We ran SevenNet-l3i5 (machine-learned potential) on Ca<sub>3</sub>Mg<sub>4</sub> in I4/mmm and found that its bulk elastic modulus is 26 GPa.